Computed values

## cubic indium arsenide [F-43m], tungsten-for-indium substitution (W_{In})
r2SCAN+rVV10 results
minimum W–As interatomic distance in charge state +1: 2.47 Å
W off-site displacement, q = +1: 0.05 Å

## gas-phase dissociative electron attachment e⁻ + InMe2(tBu) → InMe2 + tBu⁻
r2SCAN-D4//ωB97X-D3(BJ) results
remark: not checked against measurements
thermodynamic threshold (T = 0 K): 2.08 eV

## surface decomposition of TaH2* to TaH* + H* on the Si termination of TaSi2(10-12)
r2SCAN+rVV10//rev-vdW-DF2 results
remark: the same calculation in rev-vdW-DF2 missed its lab check; the surface itself rearranges
intrinsic activation energy of the surface step, from the adsorbed reactant: 0.62 eV

## N2H4* + F* → NH2NH* + HF* step on the (111) surface of Rh
harmonic transition-state theory on r2SCAN+rVV10//rev-vdW-DF2 results
remark: the same calculation in rev-vdW-DF2 missed its lab check on barriers; a lower minimum than the products' lies just after the saddle; the slab's lower magnetic state isn't used
300 °C reverse rate constant per site at unit coverages, log10(k/s⁻¹): 9.5

## B-doped wurtzite Al0.67Sc0.33N with B on 16.7% of cation sites, (0001) film, in-plane biaxial strain 0%, a single quasi-random Al24Sc16B8N48 configuration
GGA-PBEsol results
remark: not checked against measurements
longitudinal sound velocity v33^D: 8.22 km/s

## bare α-Al2O3(0001), surface Al atom (bonded to 5 O; 1.5 Å below the adsorbate-free surface's top heavy atom) beside reacted SiMe2(NMe2)2 (split into C4H12NSi (on Al and O) and C2H6N (on Al)), coverage 0.73 per nm²
PBEsol ΔSCF on r2SCAN+rVV10 geometries results
remark: its lab check passed, but had no case like this; its calibration, in a metal, may not carry over; other products may be lower
Al 2p3/2 core-level binding energy (CLBE, from the surface's pre-adsorption vacuum level, aligned to one measured peak): 78.67 eV

## carbon segregated at the Ru(0001)∥O-terminated α-quartz SiO2(0001) coincidence interface, one solute per 0.82 nm² of interface, lattice-matched at 13:4 surface cells with a 13.9° twist, mismatch strain of -0.9% and -0.9% taken up by SiO2
RPBE results
remark: not checked against measurements; an idealized interface, with no sites tried inside the SiO2
energy change on moving the solute from an interstitial site in bulk Ru to the most stable segregation site: -0.99 eV

## H-occupied O vacancy in amorphous In-Zn oxide with In:Zn = 1:2, charge +1, H coordinated by 2 Zn (1.63 Å, 1.72 Å), nearest-neighbour O of H at 2.74 Å
r²SCAN results
remark: a learned potential made the glass; this method's wavenumbers just missed their lab check
highest H vibrational frequency in the harmonic approximation: 1493 cm^-1
net Bader charge of H: -0.41 e